BiAsO3 (P2_1/c, no. 14) was studied in HSE, where its calculated Eg equals 4.1 eV.

Ba2PdHfO6 (Fm-3m, no. 225) was studied in r2SCAN+rVV10, where its formation energy equals -2.7 eV per atom.